{"compound": "beta-NbNO", "method": "r²SCAN", "mean bond length at the O site for 3-fold coordination [angstrom]": 2.079}
{"compound": "CaBi2S2O2", "space_group": "Cm, No. 8", "method": "r²SCAN", "mean bond length at the O site for 3-fold coordination [angstrom]": 2.286, "mean bond length at the S site for 3-fold coordination [angstrom]": 2.727}
{"compound": "Sn2SO2", "space_group": "Cm", "method": "r²SCAN+rVV10", "mean bond length at the O site for 3-fold coordination [angstrom]": 2.113, "mean bond length at the S site for 3-fold coordination [angstrom]": 2.537}